{"formula": "PbZn6In8Se20", "sg": "#82", "xc": "r²SCAN", "calculated Eg (direct) [eV]": 0.62}
{"formula": "BeSnP2", "sg": "#122", "case": "(111) face", "xc": "r²SCAN", "remark": "may be polar", "surface formation energy [J m-2]": 1.12}